Computed values

tetragonal Ca₂Rh₄Sn₃Sb (P-4m2), neutral tin-site vacancy (VSn) (4-fold site), 30-atom cell, μi = μi(pure element) by r2SCAN => ΔEf 1.6 eV
monoclinic Hf₂CuGe (P2₁/m) by PBEsol => volume per atom 17 Å^3/atom
orthorhombic AuCu (Pmma), palladium incorporated on the gold sublattice (PdAu), 1 out of 16 by r2SCAN => ΔE_sub -0.3 eV
CaTiGeO5 (C2/c), Cl substituting for O (next to 1 Ge), 1 in 20 by PBEsol => total magnetic moment per cell 0.944 μB, largest atomic spin magnetic moment 0.207 μB
Ti3RhCo8 (P2/m) by PET-OMat-S (machine-learned potential) => modulus of rigidity (Hill average) 81.12 GPa, polycrystalline Young's modulus (Hill) 211.6 GPa, Poisson's ratio (Voigt–Reuss–Hill average) 0.304, aggregate compressional wave velocity VP 5.843 km/s, transverse sound velocity vt of the polycrystalline aggregate 3.101 km/s, ΘD (elastic) 453.5 K
tetragonal Rb₂AgLiTe₂ (P-4m2) by PET-MAD-S 1.6 (machine-learned potential) => volume per atom 33 Å^3/atom
r-BN, neutral interstitial hydrogen atom (Hᵢ), 64-site supercell, μ_B at the B-rich limit by r2SCAN (remark: doubtful: it includes the strain energy of another functional's geometry) => ΔEf 3.5 eV
orthorhombic Ge₂Te₂S(1 0 0) surface (Cmc2₁), thickness t = 3.8 Å by r2SCAN => mean density of states in a window of roughly ±0.2 eV centred on EF 0.371 states/eV per atom
orthorhombic ZnGeO₃(0 0 1) surface (Pnma), thickness t = 7.5 Å by LDA => conduction band minimum below the vacuum level 5.7 eV
IrCo4Ni3 (P3m1) by PBEsol => volume per atom 11 Å^3/atom
monoclinic TlCl₂Br (Cm) by HISS+SOC => calculated lowest direct band-gap energy E_dir 3.330 eV
orthorhombic GaAl₃PAs₃ (Pmm2), zinc incorporated on the gallium sublattice (ZnGa), 1 out of 4 by r²SCAN+D3(BJ)-ATM (remark: doubtful) => ΔE_sub 1.0 eV